Calculated properties

Pt1 S3 Se1 Sn1 (Cm), atomically thin sheet, 3 monolayers by r2SCAN+D3(BJ) -> calculated E_g^dir 1.492 eV
F6 Sr1 Te1 (C2/m) by DFT (PBEsol) -> calculated E_g^dir 4.394 eV
ordered Cs₀.₈K₀.₂H(112̄0) (R3̄m), 8.6 Å thick film by HSE06 hybrid DFT -> calculated E_g^dir 2.948 eV
LiYS2 (I41/amd), (101) surface, 9.7 Å film by HSE06 hybrid DFT -> calculated E_g^dir 3.520 eV
GeC (P2/m), sheet, 1 layer by HSE06+D3(BJ) -> calculated E_g^dir 1.578 eV
As1 Cu1 Ga2 Te2, thin (100)-oriented layer, approximately 10 Å thick, indexed in the ordered unit cell, with Sb on the outermost As sites by HSE06 hybrid DFT -> calculated E_g^dir 0.377 eV
BaAgSbSe3 (P21/m), (001) surface, 9.0 Å film by HISS+SOC -> calculated E_g^dir 2.121 eV
Al2 B4 N5 P1 (R3) by TASK -> calculated E_g^dir 2.564 eV